First-principles data

- Ta2AsP (space group Imm2), Imm2 order with 50% unlike pairs: DFT (LDA) density of states within about 0.4 eV of the Fermi energy 0.219 states/eV per atom
- C3 Ge6 Si5 (space group Cm, No. 8), -2% [001] uniaxial strain: DFT-PBEsol density of states within about 0.4 eV of the Fermi energy 0.080 states/eV per atom, strain energy Es 3.036 meV per atom, uniaxial normal stress (compression negative) -2.793 GPa
- ordered Zr0.5Ti1.5B (space group P-1, No. 2), under biaxial strain of +1.5% in the (100) plane: DFT-r2SCAN density of states within about 0.4 eV of the Fermi energy 0.719 states/eV per atom, strain energy Es 6.402 meV per atom, mean in-plane stress σ∥ (positive = tensile) 4.729 GPa
- As4 Ca1 Cu4 Mg1 Sr2 (space group C2/m, No. 12), constrained to the Sr2CaMgCu4P4 lattice: DFT-PBEsol density of states within about 0.4 eV of the Fermi energy 0.155 states/eV per atom